1. Σ = 19 (116)[1-10] symmetrical tilt GB in fcc Rh: DFT-PBEsol (remark: the same calculation in r2SCAN missed its lab check) grain-boundary energy, γGB 1.530 J/m²
2. 4H-SiC, substitutional B impurity at the Si site, on the hexagonal site of Si, net spin 1 μB at charge 0 and 0 μB at charge -1: DFT-HSE06 (remark: such values missed their lab check) PL band width W(0 K) for electron capture by the 0 state 0.54 eV
3. aqueous-phase oxidation of In(OH)2(H2O)-NH2 (a model cluster for InN) with Br2 at the In-N bond, 3 further explicit waters, etchant at 1 mol/L, multistep oxidation: ωB97M-V/C-PCM//B3LYP-D4 (remark: this method missed its lab check; no saddle was found, so a constrained structure stands in for it; in ωB97M-V/SMD it lies below a neighboring minimum, so is no barrier from that side; includes the metal's uptake of water; the metal may hold too few waters) ΔG(TS2, Br–Br cleavage) vs. separated reactants at 25 °C -18.7 kJ mol⁻¹
4. interstitial O in amorphous In-Ga-Zn oxide (In:Ga:Zn = 2:1:1), at a site where it rests at charge 0 as a peroxide ion, with O bonded to Ga at 1.87 Å, In at 2.22 Å, and O bonded to Zn at 2.12 Å, In at 2.13 Å, In at 2.50 Å, Fermi level at the conduction band minimum, against ½O2: HSE06 (relaxed in HSE06) (remark: a learned potential made the glass; not checked against measurements, and a related check on crystals missed; one site in one model) E_f (q = 0) 1.28 eV
5. aqueous [Cu(C3H3O4)(H2O)2] complex, distorted T-shaped, singlet, ligand bound by 1 carboxyl O, protonated at carboxyl O; ligand, in any protonation state: malonate: ωB97M-V/SMD//B3LYP-D4 with no outer waters IAO partial charge of Cu 0.73 e, intrinsic atomic orbital charge on the malonate ligand -0.79 e, average intrinsic atomic orbital (IAO) charge per coordinated water molecule 0.03 e, most positive IAO partial charge among the hydrogen atoms 0.442 e
6. amorphous SiO2 of ordinary density, built by bond switching, reaction Si-O + NH3 → Si-NH2 + H-O of one molecule with one Si-O bond, at one 1.61 Å bond picked as typical, with the attacked Si bonded to 4 O, and the leaving O to 2 Si at an angle of 132° to the bond: PBE0-D3(BJ) on r2SCAN+rVV10 geometries (remark: not checked against measurements; the glass is a bond-switching model) relative energy ΔE of the reactant complex (free gas + empty glass = 0) -0.24 eV
7. orthorhombic NiSi (No. 62), r2SCAN structure, axes b < a < c: DFT-HSE06 specific Sharvin conductance, (111) plane 0.616 ×10¹⁵ S/m²
8. gas-phase reaction Al(CH3)ClF → AlCl + CH3F: r2SCAN+rVV10//PBE0-D3(BJ) (remark: not checked against measurements) 298 K enthalpy of reaction 365.4 kJ mol⁻¹
9. isolated Sc⁰–Os⁰ atom pair, lowest electronic state found, relative to the separate atoms: scalar-relativistic LDA (remark: not checked against measurements; lacks spin-orbit coupling, which matters here) V(r = 1.6 Å) -2.421 eV, V(r = 1.8 Å) -5.470 eV, V(r = 2 Å) -6.483 eV
10. electron-attachment-induced cleavage of vapor-phase HfCl2(NH2)2 into neutral HfCl(NH2)2 and the atomic chlorine anion: CCSD(T)//ωB97X-D3(BJ) (remark: not checked against measurements) thermochemical onset at 0 K 1.82 eV
11. O vacancy near the interface of the (001) face of monoclinic HfO2 on amorphous SiO2, 1.5 Å into the monoclinic HfO2 from interface 1, total charge 0, reaction: the O vacancy + H2 → 2 H on its cations: r2SCAN + harmonic transition-state theory (remark: one path at one site in one model; the H2 is bound to the site; a doubtful saddle; no saddle lies above both ends; only H's modes are counted; no tunnelling; not checked against measurements) H/D KIE for the reverse step at 125 °C 0.5, H/D KIE for the reverse step at 400 °C 0.7
12. Ba-doped, O-deficient tetragonal HfO2 (P42/nmc) with Ba on 3.12% of cation sites and compensating vacancies on 1.56% of O sites, clamped to the polar phase's (111) plane at +1% biaxial strain, in its own lowest orientation, one quasi-random Hf31BaO63 cell: DFT (LDA) (remark: the same calculation in r2SCAN+rVV10 missed its lab check; the tetragonal cell is distorted, and is tetragonal only on average) energy referenced to the polar Pca21 film 34.3 meV per formula unit